{"formula": "amorphous InGaZnO4 (cooled at 3 K/ps)", "case": "Ga atom (bonded to 5 O; 3.06 Å from the defect) at an O vacancy holding one H (charge -1; as H on metal; the missing O was bonded to 1 In, 1 Ga and 2 Zn; nearest metals Zn at 1.6 Å, Zn at 1.9 Å, Ga at 2.2 Å, In at 2.6 Å and Ga at 3.0 Å)", "xc": "DFT-r2SCAN", "remark": "such values missed their lab check; a learned potential made the glass; metals trap two of the electrons, and in HSE06 such forms are almost never as stable as charge +1; the sign means little, as η is near 1", "NQCC C_Q for Ga-71 [MHz]": -8.2, "asymmetry parameter η of the electric field gradient tensor": 0.91}